SrGa12O19 [P63mc] was studied in HSE06, where its calculated bandgap energy equals 4.02 eV.

KAl3O5 [P212121] was studied in HSE06, where its calculated bandgap energy equals 5.75 eV.